DFT results

formula & symmetry & case & theory & remark & result \\
\hline
NbB3 & R-3m, no. 166 & - & PBEsol+DMFT & - & largest lasting moment of a d shell in the paramagnet 0.072 μB; largest instantaneous moment of a d shell 1.674 μB; mass enhancement of the quasiparticles 1.051 \\
SnNaS2 & R-3m, no. 166 & - & OFR2 & - & density of states within about 0.2 eV of the Fermi level 0.525 states/eV per atom; mean Fermi velocity 3.462 10⁵ m/s \\
ZrSi2-type hafnium digermanide & - & +1% uniaxial strain along [001] & MACE-MPA-0 (machine-learned potential) & without LO-TO splitting & highest zone-center phonon frequency 211 cm-1 \\
W2Y2O9 & P-1, no. 2 & on the lattice of La2W2O9 & r²SCAN & - & computed band gap 3.37 eV \\
TiAuZn2 & F-43m & - & HSE & - & computed band gap 0.00 eV \\
rhombohedral Al4C3 & R-3m & +3% uniaxial strain along [11-20], other dimensions held & evGW0@r2SCAN & - & computed smallest direct gap 2.836 eV \\
NbLaS4 & C2/c, no. 15 & - & MS1 & - & volume 23.8 Å³/atom \\
alpha-SnS & Pnma & -2.4% biaxial strain in the (010) plane & GGA-PBEsol & doubtful: it relaxed to a cell whose proportions differ from the given one's by over 8% & energy relative to the unstrained cell 6.470 meV/atom; mean in-plane stress, positive in tension -1.799 GPa \\